4H-CSi (P6_3mc), Ag at an interstitial site (Ag_{i}) / hybrid DFT (HSE06) (remark: a lower state may be missing; less sure for a partly filled d or f shell; the host's gap may be too narrow; this method missed its lab check) / transition level ε(2+/+) measured from the VBM 0.38 eV / transition level ε(2+/+) measured down from the CBM 2.76 eV
Hf on Mo's site in free-standing monolayer 2H-MoTe2 / r2SCAN+rVV10+SOC (remark: its spin or shape changed in this method; such values missed their lab check) / transition level ε(+/0) measured from the VBM -0.23 eV / donor ionization energy (+/0) 1.26 eV / ε(+1/0) vs. vacuum -5.17 eV / acceptor ionization energy (0/-) 0.37 eV / transition level ε(0/-) measured down from the CBM 0.67 eV / ε(0/-1) vs. vacuum -4.58 eV
triclinic Ge4SSe3 (P-1), B-for-S substitution (B_{S}), ordered phase of the alloy / DD-RSH-CAM / transition level ε(+/-) measured from the VBM 0.36 eV / transition level ε(+/-) measured down from the CBM 1.06 eV / transition level ε(-/2-) measured from the VBM 0.73 eV / transition level ε(-/2-) measured down from the CBM 0.69 eV / transition level ε(2-/3-) measured from the VBM 0.97 eV / transition level ε(2-/3-) measured down from the CBM 0.45 eV
2H-MoS2, Ca-for-Mo substitution (Ca_{Mo}) / hybrid DFT (HSE06) (remark: the carriers may be the host's own) / transition level ε(-/2-) measured from the VBM 0.79 eV / transition level ε(-/2-) measured down from the CBM 0.66 eV